Computed values

## rhombohedral YI₃ in R-3, #148, n-type carriers
HSE06 with spin–orbit coupling results
Seebeck coefficient at 600 K (doping 1e+18 per cm³): -757 μV/K
Seebeck coefficient at 600 K (doping 1e+19 per cm³): -559 μV/K
Seebeck coefficient at 600 K (doping 1e+20 per cm³): -360 μV/K
Seebeck coefficient at 600 K (doping 1e+21 per cm³): -162 μV/K

## tetragonal Cu₂MgTiSe₄ in I-42m, #121, mobile holes (h⁺)
r2SCAN with spin–orbit coupling results
remark: The undoped crystal's own electrons and holes change the coefficient by 10 μV/K or more up to 10¹⁸ per cm³ at 600 K and up to 10¹⁹ at 900 K, and the second set's often at heavier doping and lower temperature too. Those values hang on the gap, and on giving electrons and holes the same relaxation time. r2SCAN usually makes a gap too narrow. HSE06 gives these bands a gap of 1.71 eV
Seebeck coefficient at 600 K (doping 1e+18 per cm³): 768 μV/K
Seebeck coefficient at 600 K (doping 1e+19 per cm³): 583 μV/K
Seebeck coefficient at 600 K (doping 1e+20 per cm³): 385 μV/K
Seebeck coefficient at 600 K (doping 1e+21 per cm³): 193 μV/K

## monoclinic Cu₂MgSiSeS₃ in Cm, #8, n-type carriers
r2SCAN with spin–orbit coupling results
Seebeck coefficient at 600 K (doping 1e+18 per cm³): -419 μV/K
Seebeck coefficient at 600 K (doping 1e+19 per cm³): -230 μV/K
Seebeck coefficient at 600 K (doping 1e+20 per cm³): -106 μV/K
Seebeck coefficient at 600 K (doping 1e+21 per cm³): -101 μV/K

## orthorhombic ScNbIr₂Sb₂ in Pmn2₁, #31, n-type carriers
r2SCAN with spin–orbit coupling results
remark: The undoped crystal's own electrons and holes change the coefficient by 10 μV/K or more up to 10¹⁸ per cm³ at 600 K and up to 10¹⁹ at 900 K, and the second set's often at heavier doping and lower temperature too. Those values hang on the gap, and on giving electrons and holes the same relaxation time. HSE06 gives these bands a gap of 0.94 eV
Seebeck coefficient at 600 K (doping 1e+18 per cm³): -444 μV/K
Seebeck coefficient at 600 K (doping 1e+19 per cm³): -392 μV/K
Seebeck coefficient at 600 K (doping 1e+20 per cm³): -207 μV/K
Seebeck coefficient at 600 K (doping 1e+21 per cm³): -65 μV/K

## orthorhombic LaInTe₂ in Amm2, #38, n-type carriers
r2SCAN with spin–orbit coupling results
remark: The undoped crystal's own electrons and holes change the coefficient by 10 μV/K or more up to 10¹⁹ per cm³ at 600 K and up to 10¹⁹ at 900 K, and the second set's often at heavier doping and lower temperature too. Those values hang on the gap, and on giving electrons and holes the same relaxation time. r2SCAN usually makes a gap too narrow. HSE06 gives these bands a gap of 0.41 eV
Seebeck coefficient at 600 K (doping 1e+18 per cm³): -160 μV/K
Seebeck coefficient at 600 K (doping 1e+19 per cm³): -290 μV/K
Seebeck coefficient at 600 K (doping 1e+20 per cm³): -151 μV/K
Seebeck coefficient at 600 K (doping 1e+21 per cm³): -66 μV/K

## tetragonal Mg₂SnSiAs₄ in I-4, #82, mobile holes (h⁺)
HSE06 with spin–orbit coupling results
Seebeck coefficient at 600 K (doping 1e+18 per cm³): 623 μV/K
Seebeck coefficient at 600 K (doping 1e+19 per cm³): 427 μV/K
Seebeck coefficient at 600 K (doping 1e+20 per cm³): 243 μV/K
Seebeck coefficient at 600 K (doping 1e+21 per cm³): 102 μV/K

## tetragonal TaO(AsO₄) in P4/n, #85, n-type carriers
HSE06 with spin–orbit coupling results
Seebeck coefficient at 600 K (doping 1e+18 per cm³): -595 μV/K
Seebeck coefficient at 600 K (doping 1e+19 per cm³): -398 μV/K
Seebeck coefficient at 600 K (doping 1e+20 per cm³): -213 μV/K
Seebeck coefficient at 600 K (doping 1e+21 per cm³): -107 μV/K

## triclinic Li₃AlMo₂O₆(AsO₄)₂ in P-1, #2, mobile holes (h⁺)
r2SCAN with spin–orbit coupling results
Seebeck coefficient at 600 K (doping 1e+18 per cm³): 810 μV/K
Seebeck coefficient at 600 K (doping 1e+19 per cm³): 611 μV/K
Seebeck coefficient at 600 K (doping 1e+20 per cm³): 414 μV/K
Seebeck coefficient at 600 K (doping 1e+21 per cm³): 222 μV/K

## AgAlSeS in I212121, holes
r2SCAN with spin–orbit coupling results
Seebeck coefficient at 600 K (doping 1e+18 per cm³): 763 μV/K
Seebeck coefficient at 600 K (doping 1e+19 per cm³): 565 μV/K
Seebeck coefficient at 600 K (doping 1e+20 per cm³): 369 μV/K
Seebeck coefficient at 600 K (doping 1e+21 per cm³): 185 μV/K

## Sr2CaBi2 in P-3m1, holes
HSE06 with spin–orbit coupling results
Seebeck coefficient at 600 K (doping 1e+18 per cm³): 312 μV/K
Seebeck coefficient at 600 K (doping 1e+19 per cm³): 295 μV/K
Seebeck coefficient at 600 K (doping 1e+20 per cm³): 132 μV/K
Seebeck coefficient at 600 K (doping 1e+21 per cm³): 37 μV/K

## monoclinic NH₄AsO₂ in P2₁/c, #14, n-type carriers
HSE06 with spin–orbit coupling results
Seebeck coefficient at 600 K (doping 1e+18 per cm³): -716 μV/K
Seebeck coefficient at 600 K (doping 1e+19 per cm³): -518 μV/K
Seebeck coefficient at 600 K (doping 1e+20 per cm³): -322 μV/K
Seebeck coefficient at 600 K (doping 1e+21 per cm³): -142 μV/K

## Ca2Al2O5 in Fmmm, holes
HSE06 with spin–orbit coupling results
Seebeck coefficient at 600 K (doping 1e+18 per cm³): 646 μV/K
Seebeck coefficient at 600 K (doping 1e+19 per cm³): 447 μV/K
Seebeck coefficient at 600 K (doping 1e+20 per cm³): 249 μV/K
Seebeck coefficient at 600 K (doping 1e+21 per cm³): 70 μV/K